Computed values

Q: What does r2SCAN+rVV10 give for S₃SbSr (C2/m)?
A: The hydrostatic bulk modulus is 28.3 GPa.

Q: What does r2SCAN+U+rVV10 give for Cl₅In₂Ti (Cm)?
A: The mean electron mass is 6.90 m_e.